Relaxed structures from a DFT study of Ce on Si's site in GeSi3 (P-4m2)

They can include metastable forms and reference structures, such as a clean host or a free molecule. Learned potentials proposed many of the starting structures, and made any amorphous part.

A periodic cell (CeGe12Si35, net moment 2 μB), relaxed in HSE06 with forces of up to 0.23 eV/Å left:
48
Lattice="-3.8855 -7.7711 -5.4926 3.8855 -7.7711 5.4926 -7.7711 3.8855 5.4926" pbc="T T T"
Si -6.102 -6.055 -2.551
Si -2.001 -11.69 -1.476
Si -1.9 -7.845 -1.37
Si -5.882 -4.003 -1.37
Si -1.865 -3.976 -1.411
Si -5.881 -7.956 -1.294
Ge -3.852 -3.929 -0.058
Ge -3.866 -7.826 -0.002
Ge -7.815 -3.907 0.018
Ge -0.037 -15.317 0.074
Si -3.83 -5.854 1.34
Si -3.891 -9.76 1.399
Si 0.007 -9.568 1.427
Si -7.752 -5.865 1.398
Si 0.011 -5.741 1.423
Si -7.695 -1.995 1.438
Si -3.838 -2.008 1.384
Si 0.006 -1.801 1.355
Ce -0.169 -12.653 1.496
Si -5.832 -9.796 2.75
Si -1.932 -5.9 2.748
Si -9.725 -5.831 2.701
Si -5.758 -5.837 2.683
Si -5.754 -1.983 2.745
Si -1.903 -2.018 2.732
Si -1.964 -9.821 2.754
Si 1.933 -5.923 2.777
Si -9.563 -2.063 2.8
Si -5.7 -7.804 4
Si -5.892 -11.703 4.123
Si -1.921 -7.859 4.085
Si 1.959 -7.86 4.108
Si -1.919 -3.957 4.082
Si -5.801 -3.921 4.077
Si -5.822 -0.041 4.091
Ge -7.725 -6.858 4.801
Ge -3.85 -7.831 5.523
Ge 0.013 -7.835 5.498
Ge -3.869 -3.922 5.494
Ge 0.009 -3.947 5.527
Ge -7.74 -3.77 5.499
Ge -7.743 0.09 5.529
Ge -3.93 -0.082 5.565
Si -3.906 -5.867 6.876
Si -0.078 -5.908 6.915
Si -3.911 -2.015 6.934
Si -5.818 -5.908 8.238
Si -1.999 -5.862 8.258

A periodic cell (CeGe12Si35, charge -1, net moment 1 μB), relaxed in HSE06 with forces of up to 0.11 eV/Å left:
48
Lattice="-3.8855 -7.7711 -5.4926 3.8855 -7.7711 5.4926 -7.7711 3.8855 5.4926" pbc="T T T"
Ce -3.836 -6.85 -4.228
Si -5.896 -5.631 -2.7
Si -1.896 -11.562 -1.395
Si -5.83 -7.63 -1.406
Si -1.868 -7.626 -1.398
Si -5.864 -3.756 -1.341
Si -1.897 -3.766 -1.319
Ge -3.847 -11.583 0.005
Ge -7.757 -7.716 0.021
Ge -3.85 -7.681 -0.023
Ge -3.874 -3.817 0.027
Ge 0.001 -11.854 0.06
Ge -7.778 -3.767 0.091
Si -0.015 -9.85 1.372
Si -3.861 -9.628 1.386
Si 0.022 -5.936 1.447
Si -7.742 -5.76 1.412
Si -3.86 -5.761 1.414
Si -3.825 -1.877 1.415
Si 0.041 -2.092 1.456
Si -7.718 -1.828 1.486
Si 1.916 -9.675 2.726
Si -5.799 -9.585 2.746
Si -1.932 -9.635 2.75
Si -1.922 -5.764 2.774
Si -9.669 -5.721 2.777
Si -5.796 -5.746 2.767
Si -5.754 -1.852 2.762
Si -1.902 -1.855 2.779
Si -9.604 -1.745 2.833
Si -5.772 -11.525 4.066
Si -5.853 -7.678 4.112
Si -1.922 -7.7 4.11
Si 1.914 -7.709 4.061
Si -5.806 -3.804 4.097
Si -1.908 -3.808 4.106
Si -5.808 0.085 4.095
Ge -7.747 2.706 4.639
Ge -3.878 -7.718 5.497
Ge 0.024 -7.696 5.526
Ge -7.736 -3.978 5.531
Ge -3.861 -3.831 5.498
Ge -7.734 -0.13 5.542
Si -3.89 -5.772 6.893
Si -0.012 -5.748 6.909
Si -3.866 -1.892 6.907
Si -1.949 -5.738 8.232
Si -5.808 -1.859 8.26

A periodic cell (CeGe12Si35, charge -2, net moment 2 μB), relaxed in HSE06 with forces of up to 0.19 eV/Å left:
48
Lattice="-3.8855 -7.7711 -5.4926 3.8855 -7.7711 5.4926 -7.7711 3.8855 5.4926" pbc="T T T"
Ce -3.319 -5.831 -3.183
Si -6.091 -5.841 -2.843
Si -1.957 -9.741 -2.726
Si -5.913 -7.746 -1.483
Si -5.923 -3.94 -1.475
Si -1.92 -11.678 -1.409
Si -1.86 -7.876 -1.365
Si -1.876 -3.779 -1.37
Ge -3.913 -7.763 -0.083
Ge -7.843 -3.898 -0.054
Ge -3.921 -3.891 -0.086
Ge -0.014 -15.355 0.003
Ge 0.031 -7.861 0.091
Ge 0.026 -3.785 0.08
Si -3.928 -9.713 1.336
Si -3.894 -5.818 1.323
Si -3.913 -1.956 1.348
Si -7.81 -1.926 1.297
Si -0.028 -9.861 1.399
Si -7.813 -5.823 1.373
Si 0.003 -5.824 1.36
Si 0.012 -1.793 1.395
Si -5.867 -9.708 2.695
Si -1.994 -9.744 2.706
Si 1.896 -9.697 2.74
Si -5.832 -5.801 2.67
Si -1.953 -5.833 2.692
Si 1.913 -5.836 2.741
Si -5.9 -1.938 2.708
Si -1.958 -1.926 2.684
Si -8.49 -1.927 3.566
Si -5.904 -11.673 4.019
Si -1.978 -7.787 4.023
Si -5.9 -7.737 4.006
Si -5.872 -3.886 4.049
Si -1.972 -3.874 4.018
Si 1.962 -7.769 4.067
Si -5.871 0.019 4.053
Ge -3.949 -7.751 5.405
Ge -0.023 -7.798 5.412
Ge -3.914 -3.886 5.445
Ge -0.031 -3.886 5.426
Ge -7.762 -7.938 5.492
Ge -3.922 0 5.469
Si -0.171 -5.852 6.782
Si -3.971 -5.835 6.842
Si -3.94 -1.951 6.856
Si -2.033 -5.834 8.176

A periodic cell (CeGe12Si35, charge -4, net moment 2 μB), relaxed in HSE06 with forces of up to 0.13 eV/Å left:
48
Lattice="-3.8855 -7.7711 -5.4926 3.8855 -7.7711 5.4926 -7.7711 3.8855 5.4926" pbc="T T T"
Ce -3.154 -5.866 -3.239
Si -5.998 -5.845 -2.873
Si -1.965 -9.704 -2.726
Si -1.929 -11.668 -1.453
Si -5.903 -7.733 -1.478
Si -5.91 -3.958 -1.485
Si -1.872 -7.862 -1.361
Si -1.919 -3.8 -1.387
Ge -3.907 -7.775 -0.057
Ge -3.927 -3.881 -0.067
Ge -0.051 -15.339 -0.015
Ge -0.024 -11.863 -0.003
Ge -7.831 -3.893 -0.045
Ge 0.02 -7.886 0.11
Ge -0.005 -3.751 0.083
Si -3.935 -9.726 1.344
Si -3.918 -5.816 1.335
Si -0.034 -5.815 1.344
Si -7.815 -1.923 1.324
Si -0.02 -9.902 1.391
Si -7.825 -5.814 1.383
Si -3.917 -1.954 1.372
Si 0.008 -1.753 1.392
Si -1.981 -9.758 2.699
Si -5.868 -9.721 2.704
Si 1.894 -9.724 2.741
Si -5.85 -5.804 2.688
Si -1.965 -5.83 2.689
Si 1.879 -5.831 2.727
Si -5.9 -1.921 2.72
Si -1.948 -1.914 2.695
Si -8.444 -1.928 3.622
Si -5.914 -11.682 4.034
Si -1.974 -7.788 3.999
Si 1.948 -7.772 4.022
Si -5.911 -7.744 4.019
Si -5.889 -3.878 4.04
Si -1.976 -3.871 4.018
Si -5.893 0.033 4.048
Ge -3.934 -7.751 5.414
Ge -0.02 -7.802 5.409
Ge -3.923 -3.882 5.445
Ge -0.022 -3.895 5.421
Ge -3.93 0.012 5.468
Si -0.135 -5.855 6.796
Si -3.968 -5.828 6.845
Si -3.95 -1.947 6.86
Si -2.018 -5.828 8.171

A periodic cell (CeGe12Si35, charge -3, net moment 3 μB), relaxed in HSE06 with forces of up to 0.13 eV/Å left:
48
Lattice="-3.8855 -7.7711 -5.4926 3.8855 -7.7711 5.4926 -7.7711 3.8855 5.4926" pbc="T T T"
Ce -3.22 -5.857 -3.26
Si -6.027 -5.838 -2.86
Si -1.957 -9.707 -2.732
Si -5.903 -7.736 -1.481
Si -5.921 -3.946 -1.48
Si -1.926 -11.662 -1.44
Si -1.884 -3.814 -1.364
Si -1.877 -7.856 -1.347
Ge -3.917 -7.769 -0.053
Ge -3.924 -3.889 -0.069
Ge -0.056 -15.367 -0.013
Ge -0.015 -11.829 -0.007
Ge -7.839 -3.894 -0.043
Ge 0.026 -7.866 0.104
Ge 0.029 -3.782 0.087
Si -3.947 -9.725 1.343
Si -3.915 -5.819 1.342
Si -7.796 -1.92 1.315
Si -0.031 -9.875 1.394
Si -7.818 -5.818 1.38
Si -0.019 -5.826 1.374
Si -3.906 -1.941 1.357
Si 0.009 -1.776 1.393
Si -1.995 -9.751 2.695
Si -5.876 -9.716 2.705
Si 1.895 -9.735 2.733
Si -5.848 -5.8 2.69
Si -1.964 -5.828 2.695
Si 1.897 -5.836 2.738
Si -5.872 -1.92 2.696
Si -1.952 -1.915 2.69
Si -8.447 -1.941 3.588
Si -5.917 -11.677 4.034
Si -1.978 -7.789 4.002
Si 1.938 -7.787 4.035
Si -5.903 -7.742 4.018
Si -5.892 -3.866 4.034
Si -1.977 -3.867 4.021
Si -5.875 0.025 4.035
Ge -0.03 -7.794 5.408
Ge -3.935 -7.75 5.412
Ge -3.929 -3.885 5.441
Ge -0.024 -3.895 5.423
Ge -3.925 0.005 5.467
Si -0.145 -5.852 6.798
Si -3.966 -5.832 6.846
Si -3.949 -1.949 6.858
Si -2.021 -5.826 8.172

A periodic cell (CeGe12Si35), relaxed in HSE06 with forces of up to 0.18 eV/Å left:
48
Lattice="-3.8855 -7.7711 -5.4926 3.8855 -7.7711 5.4926 -7.7711 3.8855 5.4926" pbc="T T T"
Si -6.176 -6.042 -2.657
Si -1.993 -11.656 -1.516
Si -5.898 -7.922 -1.351
Si -1.889 -7.874 -1.352
Si -5.933 -3.982 -1.396
Si -1.817 -3.914 -1.402
Ge -3.861 -3.916 -0.088
Ge -3.89 -7.807 -0.03
Ge -7.846 -3.916 0.013
Ge -0.046 -15.173 0.198
Si -3.842 -5.837 1.314
Si 0.012 -1.764 1.341
Si -3.897 -9.76 1.359
Si 0.037 -9.728 1.377
Si -7.759 -5.866 1.393
Si 0.015 -5.811 1.386
Si -7.652 -1.967 1.37
Si -3.837 -1.987 1.357
Ce -0.037 -12.683 2.047
Si -5.826 -9.752 2.721
Si -1.956 -9.811 2.704
Si -1.934 -5.892 2.713
Si -9.733 -5.826 2.686
Si -5.762 -5.799 2.654
Si -5.749 -1.961 2.722
Si -1.902 -2.01 2.702
Si 1.929 -5.896 2.752
Si -9.384 -2.071 2.879
Si -5.726 -7.742 3.944
Si -1.936 -7.853 4.045
Si -5.807 -3.904 4.059
Si -1.927 -3.947 4.05
Si -5.822 -0.006 4.06
Si -5.946 -11.626 4.151
Si 1.991 -7.779 4.162
Ge -7.73 -7.623 5.143
Ge -3.874 -7.792 5.471
Ge -0.013 -7.816 5.469
Ge -7.734 -3.889 5.508
Ge -3.87 -3.903 5.466
Ge 0.009 -3.929 5.468
Ge -3.928 -0.069 5.539
Ge -7.711 0.08 5.547
Si -0.17 -5.873 6.862
Si -3.919 -5.84 6.86
Si -3.913 -1.999 6.911
Si -5.805 -5.845 8.256
Si -2.044 -5.795 8.266

A periodic cell (CeGe12Si35), relaxed in HSE06:
48
Lattice="-3.8855 -7.7711 -5.4926 3.8855 -7.7711 5.4926 -7.7711 3.8855 5.4926" pbc="T T T"
Si -6.199 -6.058 -2.655
Si -2.012 -11.673 -1.523
Si -1.888 -7.87 -1.356
Si -5.95 -3.985 -1.379
Si -1.8 -3.912 -1.372
Si -5.906 -7.921 -1.346
Ge -3.864 -3.913 -0.08
Ge -3.89 -7.803 -0.035
Ge -7.858 -3.918 0.018
Ge -0.044 -15.188 0.164
Si -3.842 -5.838 1.319
Si 0.022 -1.758 1.349
Si -3.897 -9.76 1.35
Si 0.032 -9.701 1.369
Si -7.762 -5.87 1.395
Si 0.014 -5.816 1.39
Si -7.64 -1.966 1.371
Si -3.824 -1.987 1.364
Ce -0.033 -12.586 2.109
Si -5.824 -9.758 2.711
Si -1.961 -9.82 2.703
Si -1.933 -5.894 2.715
Si -9.725 -5.831 2.697
Si -5.765 -5.796 2.653
Si -5.74 -1.952 2.717
Si -1.891 -2.008 2.705
Si 1.922 -5.913 2.753
Si -9.338 -2.067 2.901
Si -5.716 -7.748 3.933
Si -1.935 -7.857 4.042
Si -5.804 -3.896 4.049
Si -5.942 -11.635 4.135
Si -1.931 -3.947 4.05
Si -5.818 -0.003 4.064
Si 1.98 -7.798 4.153
Ge -7.735 -7.569 5.085
Ge -3.871 -7.796 5.469
Ge -0.014 -7.826 5.466
Ge -7.731 -3.879 5.492
Ge -3.875 -3.912 5.465
Ge 0.001 -3.937 5.471
Ge -3.93 -0.079 5.549
Ge -7.697 0.079 5.56
Si -0.176 -5.884 6.858
Si -3.926 -5.847 6.863
Si -3.92 -2.01 6.915
Si -5.813 -5.868 8.25
Si -2.046 -5.804 8.253

A periodic cell (CeGe12Si35, charge +2, net moment 2 μB), relaxed in HSE06:
48
Lattice="-3.8855 -7.7711 -5.4926 3.8855 -7.7711 5.4926 -7.7711 3.8855 5.4926" pbc="T T T"
Si -2.039 -5.843 -2.852
Si -6.505 -5.956 -2.172
Si -1.934 -11.648 -1.487
Si -1.916 -7.737 -1.45
Si -1.89 -3.924 -1.451
Si -5.817 -7.963 -1.278
Si -5.825 -3.878 -1.295
Ge -3.826 -11.669 0.015
Ge -3.811 -7.786 0.002
Ge -11.586 -3.857 0.034
Ge -7.799 -3.882 0.048
Ge -3.795 -3.9 -0.019
Ce -0.812 -12.939 1.378
Si -3.854 -9.73 1.389
Si 0.048 -9.669 1.399
Si -7.726 -5.858 1.396
Si -3.801 -5.832 1.361
Si 0.039 -5.826 1.409
Si -3.869 -1.986 1.423
Si 0.025 -1.927 1.382
Si -7.793 -1.938 1.456
Si -5.798 -9.764 2.713
Si -1.92 -9.781 2.721
Si -1.892 -5.892 2.747
Si -9.69 -5.79 2.706
Si -5.735 -5.791 2.665
Si -5.818 -1.97 2.749
Si -1.906 -2.02 2.731
Si -5.596 -7.768 3.93
Si -5.812 -11.666 4.095
Si -1.872 -7.831 4.097
Si 2.005 -7.81 4.123
Si -1.886 -3.955 4.085
Si -5.774 -3.906 4.081
Si -5.815 -0.029 4.095
Ge -7.59 -7.235 4.999
Ge -7.747 -3.843 5.443
Ge -3.81 -7.813 5.506
Ge 0.063 -7.841 5.51
Ge -3.835 -3.909 5.48
Ge -7.756 -0.008 5.486
Ge -3.918 -0.079 5.557
Si -0.098 -5.877 6.9
Si -3.884 -5.846 6.859
Si -3.881 -2.015 6.929
Si -5.782 -5.854 8.225
Si -2.001 -5.847 8.262
Si -5.804 -2.005 8.257

A periodic cell (CeGe12Si35, charge +2), relaxed in DD-RSH-CAM:
48
Lattice="-3.8855 -7.7711 -5.4926 3.8855 -7.7711 5.4926 -7.7711 3.8855 5.4926" pbc="T T T"
Si -6.107 -6.064 -2.744
Si -2.019 -11.672 -1.498
Si -1.906 -7.868 -1.36
Si -5.935 -3.93 -1.362
Si -1.833 -3.892 -1.373
Si -5.895 -7.9 -1.346
Ge -3.892 -7.788 -0.029
Ge -7.865 -3.936 0.023
Ge -3.872 -3.881 -0.019
Ge -0.025 -15.194 0.187
Si -3.856 -5.841 1.347
Si -3.891 -9.744 1.356
Si 0.036 -9.685 1.399
Si -7.762 -5.872 1.407
Si 0 -5.831 1.42
Si -7.636 -1.96 1.367
Si -3.838 -1.943 1.394
Si 0.003 -1.774 1.393
Ce -0.037 -12.356 2.314
Si -1.967 -9.767 2.715
Si -5.814 -9.735 2.708
Si -1.948 -5.875 2.725
Si 1.938 -5.882 2.742
Si -9.713 -5.834 2.706
Si -5.785 -5.783 2.668
Si -1.91 -2 2.73
Si -5.756 -1.947 2.743
Si -9.454 -2.112 2.778
Si -5.723 -7.742 3.949
Si -5.933 -11.592 4.141
Si -1.944 -7.819 4.062
Si -5.781 -3.893 4.056
Si -1.937 -3.94 4.059
Si -5.822 0.009 4.071
Si 1.976 -7.735 4.178
Ge -7.737 -7.734 5.155
Ge -3.88 -7.788 5.479
Ge -0.022 -7.796 5.476
Ge -7.723 -3.866 5.456
Ge -3.864 -3.9 5.479
Ge -0.011 -3.914 5.473
Ge -3.932 -0.058 5.542
Ge -7.701 0.058 5.552
Si -3.908 -5.836 6.874
Si -0.182 -5.843 6.876
Si -3.9 -1.99 6.912
Si -5.784 -5.824 8.272
Si -2.051 -5.789 8.29

A periodic cell (CeGe12Si35, charge +2, net moment 2 μB), relaxed in DD-RSH-CAM:
48
Lattice="-3.8855 -7.7711 -5.4926 3.8855 -7.7711 5.4926 -7.7711 3.8855 5.4926" pbc="T T T"
Si -6.086 -6.068 -2.741
Si -2.07 -11.645 -1.537
Si -5.917 -4.004 -1.404
Si -5.931 -7.895 -1.344
Si -1.958 -7.848 -1.334
Si -1.827 -3.766 -1.224
Ge -3.941 -7.789 -0.007
Ge -7.856 -3.929 -0.021
Ge -3.919 -3.896 -0.005
Ge -0.057 -15.197 0.085
Si -7.675 -1.955 1.335
Si -3.89 -9.758 1.356
Si 0.017 -9.732 1.384
Si -7.781 -5.859 1.383
Si -3.875 -5.847 1.372
Si -0.018 -5.819 1.413
Si -3.849 -1.954 1.398
Si -0.01 -1.708 1.405
Ce 0.211 -12.626 2.216
Si -5.826 -9.751 2.687
Si -1.953 -9.83 2.701
Si -1.956 -5.897 2.73
Si 1.91 -5.881 2.729
Si -9.726 -5.774 2.685
Si -5.818 -5.779 2.663
Si -1.925 -1.997 2.738
Si -5.78 -1.927 2.724
Si -8.949 -1.95 3.277
Si -5.751 -7.76 3.942
Si -1.94 -7.862 4.047
Si -5.816 -3.88 4.043
Si -5.934 -11.623 4.102
Si 1.931 -7.754 4.135
Si -1.953 -3.95 4.058
Si -5.842 0.016 4.069
Ge -7.789 -7.587 5.072
Ge -3.891 -7.779 5.449
Ge -0.034 -7.81 5.477
Ge -7.741 -3.879 5.468
Ge -3.894 -3.901 5.464
Ge -0.03 -3.926 5.471
Ge -3.958 -0.065 5.54
Ge -7.671 0.113 5.613
Si -0.151 -5.862 6.87
Si -3.914 -5.839 6.862
Si -3.925 -1.995 6.91
Si -5.803 -5.83 8.24
Si -2.036 -5.803 8.246

A periodic cell (CeGe12Si35, charge +1, net moment 1 μB), relaxed in DD-RSH-CAM:
48
Lattice="-3.8855 -7.7711 -5.4926 3.8855 -7.7711 5.4926 -7.7711 3.8855 5.4926" pbc="T T T"
Si -2.074 -5.823 -2.815
Si -6.498 -5.967 -2.193
Si -1.986 -11.656 -1.503
Si -1.94 -7.738 -1.458
Si -1.908 -3.93 -1.444
Si -5.834 -7.975 -1.292
Si -5.887 -3.886 -1.286
Ge -3.868 -11.676 0.019
Ge -3.834 -7.795 0.008
Ge -3.833 -3.891 -0.023
Ge -0.007 -3.858 0.018
Ge -0.006 -15.413 0.051
Ge -7.858 -3.855 0.069
Si -0.003 -1.875 1.349
Ce -0.784 -12.888 1.385
Si -3.891 -9.737 1.402
Si 0.004 -9.669 1.406
Si -7.769 -5.848 1.397
Si -3.838 -5.827 1.357
Si 0.004 -5.808 1.405
Si -3.907 -1.991 1.429
Si -7.837 -1.936 1.477
Si -5.839 -9.779 2.723
Si -1.961 -9.787 2.739
Si -1.93 -5.897 2.747
Si -9.74 -5.788 2.704
Si -5.774 -5.805 2.671
Si -1.924 -2.018 2.715
Si 1.924 -5.907 2.768
Si -5.854 -1.962 2.756
Si -5.627 -7.786 3.936
Si -5.875 -11.679 4.106
Si -1.907 -7.838 4.092
Si 1.975 -7.84 4.094
Si -1.925 -3.951 4.068
Si -5.818 -3.909 4.075
Si -5.844 -0.027 4.087
Ge -7.642 -7.177 4.955
Ge -3.84 -7.806 5.523
Ge 0.039 -7.848 5.502
Ge -3.873 -3.898 5.481
Ge -7.786 -3.838 5.462
Ge -3.935 -0.064 5.545
Si -0.107 -5.894 6.892
Si -3.913 -5.836 6.865
Si -3.923 -2 6.933
Si -5.822 -5.864 8.224
Si -2.013 -5.842 8.262

A periodic cell (CeGe12Si35, net moment 2 μB), relaxed in DD-RSH-CAM with forces of up to 0.10 eV/Å left:
48
Lattice="-3.8855 -7.7711 -5.4926 3.8855 -7.7711 5.4926 -7.7711 3.8855 5.4926" pbc="T T T"
Si -6.107 -6.062 -2.519
Si -1.979 -11.714 -1.454
Si -1.905 -7.834 -1.4
Si -5.87 -4.004 -1.364
Si -1.875 -3.985 -1.44
Si -5.864 -7.979 -1.292
Ge -3.84 -3.932 -0.051
Ge -3.852 -7.828 0.004
Ge -7.813 -3.91 0.022
Ge -0.031 -15.296 0.09
Ce -0.267 -12.581 1.42
Si -3.89 -9.762 1.412
Si 0.01 -9.549 1.435
Si -7.746 -5.87 1.41
Si -3.836 -5.857 1.352
Si 0.014 -5.725 1.426
Si -7.711 -1.992 1.444
Si -3.842 -2.011 1.396
Si 0.018 -1.793 1.359
Si -9.716 -5.852 2.717
Si -5.758 -5.862 2.703
Si -1.929 -5.912 2.745
Si -9.636 -2.055 2.738
Si -5.765 -1.994 2.747
Si -1.895 -2.034 2.728
Si -5.833 -9.804 2.757
Si -1.961 -9.827 2.758
Si 1.934 -5.932 2.781
Si -5.709 -7.83 4.025
Si -5.891 -11.71 4.124
Si -1.916 -7.868 4.086
Si 1.974 -7.864 4.111
Si -1.915 -3.973 4.079
Si -5.801 -3.93 4.076
Si -5.817 -0.049 4.086
Ge -7.716 -6.764 4.762
Ge -3.844 -7.83 5.525
Ge 0.023 -7.843 5.497
Ge -3.865 -3.92 5.497
Ge 0.015 -3.944 5.53
Ge -7.748 -3.75 5.49
Ge -7.751 0.102 5.517
Ge -3.923 -0.084 5.566
Si -3.899 -5.866 6.88
Si -0.057 -5.911 6.915
Si -3.911 -2.016 6.944
Si -5.814 -5.904 8.237
Si -1.986 -5.868 8.26

A periodic cell (CeGe12Si35, charge -1, net moment 1 μB), relaxed in DD-RSH-CAM with forces of up to 0.14 eV/Å left:
48
Lattice="-3.8855 -7.7711 -5.4926 3.8855 -7.7711 5.4926 -7.7711 3.8855 5.4926" pbc="T T T"
Ce -3.834 -6.864 -4.217
Si -5.894 -5.615 -2.7
Si -1.892 -11.559 -1.399
Si -5.825 -7.622 -1.417
Si -1.869 -7.618 -1.407
Si -1.899 -3.757 -1.316
Si -5.871 -3.746 -1.339
Ge -3.844 -11.58 0.003
Ge -7.753 -7.716 0.016
Ge -3.849 -7.681 -0.023
Ge -3.878 -3.819 0.03
Ge 0 -11.862 0.067
Ge -7.788 -3.767 0.097
Si -0.018 -9.852 1.375
Si -3.863 -9.627 1.393
Si -7.743 -5.764 1.417
Si -3.861 -5.763 1.42
Si -3.821 -1.878 1.421
Si 0.022 -5.943 1.457
Si 0.042 -2.106 1.458
Si -7.722 -1.826 1.494
Si 1.916 -9.677 2.722
Si -5.802 -9.584 2.749
Si -1.933 -9.631 2.749
Si -1.924 -5.763 2.776
Si -9.669 -5.717 2.777
Si -5.797 -5.747 2.769
Si -5.754 -1.853 2.758
Si -1.897 -1.852 2.779
Si -9.609 -1.73 2.836
Si -5.781 -11.525 4.062
Si -5.857 -7.677 4.111
Si -1.918 -7.699 4.107
Si 1.921 -7.711 4.057
Si -5.807 -3.803 4.09
Si -1.907 -3.806 4.101
Si -5.805 0.084 4.085
Ge -7.746 2.684 4.629
Ge -3.878 -7.72 5.495
Ge 0.03 -7.698 5.526
Ge -7.738 -3.98 5.528
Ge -3.862 -3.831 5.495
Ge -7.73 -0.141 5.538
Si -3.89 -5.772 6.893
Si -0.008 -5.747 6.91
Si -3.866 -1.891 6.91
Si -1.947 -5.738 8.228
Si -5.804 -1.857 8.264

A periodic cell (CeGe12Si35, charge -2, net moment 2 μB), relaxed in DD-RSH-CAM with forces of up to 0.22 eV/Å left:
48
Lattice="-3.8855 -7.7711 -5.4926 3.8855 -7.7711 5.4926 -7.7711 3.8855 5.4926" pbc="T T T"
Ce -3.327 -5.837 -3.159
Si -6.1 -5.841 -2.86
Si -1.957 -9.734 -2.727
Si -5.906 -7.739 -1.494
Si -5.921 -3.947 -1.484
Si -1.921 -11.674 -1.416
Si -1.853 -7.875 -1.36
Si -1.87 -3.782 -1.371
Ge -3.911 -7.762 -0.079
Ge -7.84 -3.899 -0.057
Ge -3.919 -3.894 -0.087
Ge -0.018 -15.346 0.001
Ge 0.038 -7.865 0.098
Ge 0.031 -3.781 0.084
Si -3.931 -9.712 1.343
Si -3.892 -5.817 1.33
Si -7.812 -1.927 1.304
Si -0.033 -9.87 1.406
Si -7.813 -5.823 1.376
Si 0.005 -5.824 1.367
Si -3.915 -1.959 1.352
Si 0.007 -1.783 1.401
Si -5.869 -9.708 2.697
Si -1.997 -9.746 2.709
Si 1.894 -9.703 2.739
Si -5.832 -5.802 2.669
Si -1.95 -5.833 2.694
Si 1.916 -5.834 2.741
Si -5.896 -1.938 2.708
Si -1.961 -1.923 2.686
Si -8.475 -1.929 3.576
Si -5.906 -11.671 4.015
Si -1.979 -7.787 4.016
Si -5.899 -7.738 4.001
Si -5.871 -3.887 4.041
Si -1.975 -3.871 4.012
Si -5.87 0.02 4.046
Si 1.962 -7.772 4.056
Ge -3.948 -7.752 5.406
Ge -0.022 -7.803 5.408
Ge -3.915 -3.886 5.446
Ge -0.033 -3.882 5.423
Ge -7.763 -7.947 5.49
Ge -3.917 0 5.465
Si -0.184 -5.853 6.774
Si -3.973 -5.836 6.846
Si -3.939 -1.949 6.859
Si -2.036 -5.832 8.177

A periodic cell (CeGe12Si35, charge -4, net moment 2 μB), relaxed in DD-RSH-CAM with forces of up to 0.13 eV/Å left:
48
Lattice="-3.8855 -7.7711 -5.4926 3.8855 -7.7711 5.4926 -7.7711 3.8855 5.4926" pbc="T T T"
Ce -3.167 -5.869 -3.225
Si -6.011 -5.839 -2.886
Si -1.963 -9.698 -2.724
Si -1.935 -11.665 -1.461
Si -5.896 -7.728 -1.492
Si -5.912 -3.958 -1.493
Si -1.863 -7.866 -1.351
Si -1.903 -3.799 -1.383
Ge -3.905 -7.775 -0.057
Ge -3.924 -3.884 -0.072
Ge -0.055 -15.332 -0.025
Ge -0.031 -11.873 -0.009
Ge -7.831 -3.894 -0.043
Ge 0.029 -7.893 0.12
Ge 0.005 -3.746 0.094
Si -3.939 -9.724 1.346
Si -3.918 -5.816 1.338
Si -0.033 -5.816 1.35
Si -7.814 -1.922 1.33
Si -0.026 -9.915 1.401
Si -7.824 -5.815 1.389
Si -3.914 -1.957 1.372
Si 0.008 -1.74 1.4
Si -1.987 -9.756 2.7
Si -5.869 -9.721 2.703
Si 1.89 -9.73 2.743
Si -5.848 -5.804 2.691
Si -1.966 -5.829 2.691
Si 1.88 -5.83 2.724
Si -5.891 -1.922 2.718
Si -1.949 -1.913 2.694
Si -8.425 -1.932 3.632
Si -5.914 -11.681 4.028
Si -1.979 -7.788 3.995
Si 1.943 -7.773 4.011
Si -5.913 -7.747 4.015
Si -5.887 -3.878 4.036
Si -1.979 -3.868 4.011
Si -5.888 0.033 4.043
Ge -3.936 -7.75 5.418
Ge -0.022 -7.805 5.405
Ge -3.923 -3.882 5.445
Ge -0.025 -3.893 5.419
Ge -3.921 0.015 5.464
Si -0.149 -5.857 6.791
Si -3.974 -5.827 6.85
Si -3.949 -1.946 6.861
Si -2.022 -5.828 8.172

A periodic cell (CeGe12Si35, charge -3, net moment 3 μB), relaxed in DD-RSH-CAM with forces of up to 0.10 eV/Å left:
48
Lattice="-3.8855 -7.7711 -5.4926 3.8855 -7.7711 5.4926 -7.7711 3.8855 5.4926" pbc="T T T"
Ce -3.248 -5.859 -3.209
Si -6.052 -5.838 -2.876
Si -1.951 -9.716 -2.727
Si -5.899 -7.734 -1.5
Si -5.919 -3.948 -1.493
Si -1.917 -11.668 -1.436
Si -1.876 -3.809 -1.362
Si -1.868 -7.863 -1.347
Ge -3.915 -7.767 -0.059
Ge -3.922 -3.888 -0.074
Ge -0.049 -15.354 -0.002
Ge -7.834 -3.897 -0.044
Ge 0.032 -7.87 0.111
Ge 0.038 -3.782 0.093
Si -3.949 -9.724 1.34
Si -3.911 -5.817 1.341
Si -7.809 -1.921 1.317
Si -0.034 -9.882 1.404
Si -7.816 -5.821 1.383
Si -0.017 -5.828 1.382
Si -3.911 -1.941 1.359
Si 0.011 -1.773 1.403
Si -5.875 -9.714 2.703
Si -2.001 -9.75 2.693
Si 1.894 -9.731 2.738
Si -5.843 -5.798 2.686
Si -1.964 -5.829 2.697
Si 1.902 -5.837 2.739
Si -5.876 -1.918 2.689
Si -1.955 -1.918 2.686
Si -8.444 -1.941 3.595
Si -5.915 -11.673 4.031
Si -1.979 -7.79 3.998
Si 1.944 -7.784 4.035
Si -5.897 -7.74 4.009
Si -5.895 -3.863 4.025
Si -1.979 -3.866 4.015
Si -5.873 0.024 4.027
Ge -0.029 -7.796 5.405
Ge -3.933 -7.749 5.413
Ge -3.932 -3.882 5.439
Ge -0.024 -3.894 5.419
Ge -7.77 -7.954 5.491
Ge -3.919 0.006 5.461
Si -0.167 -5.853 6.791
Si -3.972 -5.83 6.848
Si -3.948 -1.946 6.859
Si -2.03 -5.824 8.175
